Calculated properties

| Formula | Space group | Functional | Mass per unit volume [g cm⁻³] | Formation energy with respect to competing phases [meV atom⁻¹] | Cohesive energy per atom [eV/atom] |
|---|---|---|---|---|---|
| Ga11AlO18 | P3 | r2SCAN+rVV10 | 6.32 | 9 | 5.19 |